4H-silicon carbide, Si-on-C antisite complexed with Mg at the Si position, on the quasi-cubic site of C and the quasi-cubic site of Si, net spin 0 μB at charge 0 and 1 μB at charge -1
functional: HISS
remark: such values missed their lab check
vertical emission energy for recombination of a conduction band electron with the defect in charge state 0: 1.64 eV
vertical absorption energy for exciting an electron from the defect at charge -1 to the conduction band: 2.44 eV
vertical transition energy for radiative hole capture, initial charge state -1: 1.24 eV
Franck-Condon photoionization energy for hole release from charge 0: 2.04 eV

monoclinic HfO2 [P21/c], N on O's site next to N on O's site, on the O site with 3 Hf neighbours at a mean 2.08 Å and the O site with 3 Hf neighbours at a mean 2.08 Å, net spin 1 μB at charge +3 and 2 μB at charge +2, in a metastable form at charge +2
functional: DD-r2SCAN
remark: it has rearranged away from the named sites; the host also self-traps holes; such values missed their lab check
vertical transition energy for radiative hole capture, initial charge state +2: 1.14 eV
Franck-Condon photoionization energy for hole release from charge +3: 4.17 eV